{"formula": "AmOCl (americium oxychloride)", "sg": "P4/nmm", "case": "neutral Li interstitial defect, supercell size: 24 atoms", "xc": "LDA+U", "total magnetization of the cell [μB]": 49, "largest on-site spin moment [μB]": 5.410}
{"formula": "AlInCu2O4", "sg": "Pmma", "case": "neutral Cu on the In site, supercell size: 32 atoms", "xc": "WC", "remark": "doubtful: the moment doesn't fit the electron count, so bands are partly filled on this k-mesh", "total magnetization of the cell [μB]": 1.577, "largest on-site spin moment [μB]": 0.601}